According to r2SCAN+D4, F6 Se1 [R3̄] has an E_f of -1.79 eV/atom.
According to r2SCAN, Co1 O32 Se8 Te7 [P1] has a theoretical density of 4.66 g/cm3 and an E_coh of 3.61 eV/atom.